Computed values

Formula	Space group	System	Theory	Bulk modulus [GPa]
Lu₂ZnGe₂	Immm, No. 71	-	DFT-r2SCAN	88
ZnIn₂SnAs₄	I4̄2m, No. 121	-	PET-OMat-S (machine-learned potential)	50
CdHgSe₂	P4̄m2, No. 115	-	DFT-PBEsol	52
WHf4C5	R3m	-	PET-OMAD-S (machine-learned potential)	171
Ta₇Co	Im3̄m, No. 229	-	optB86b-vdW	206
MgCdTe2	P-4m2	-	DFT-r2SCAN	39
CsCdBiBr₆	P312, No. 149	-	PET-OMAD-S (machine-learned potential)	12
Mg3Cu4Sn	I4/mmm	on the lattice of Mg3Cu4Al	DFT-HSE06	99
BaNiPb₃	I4mm, No. 107	-	SevenNet-l3i5 (machine-learned potential)	48
IrSF	P3m1, No. 156	-	PET-MAD-S 1.6+D3(BJ) (machine-learned potential)	52
Li2CuAsS4	I-42m	-	MACE-MPA-0 (machine-learned potential)	39
IrAsTe	Pca2₁, No. 29	-	PET-MAD-S 1.6 (machine-learned potential)	134
Y₂Pt₂O₅	P4₂/m, No. 84	-	DFT-PBEsol	163
Ga₅Al₂As₃Sb₄	R3m, No. 160	-	PET-OMat-S (machine-learned potential)	51
Fe₃Co₂Pd	P3̄m1, No. 164	-	MACE-MPA-0 (machine-learned potential)	190
TiAgGe₂	P4/nmm, No. 129	-	DFT-HSE06	117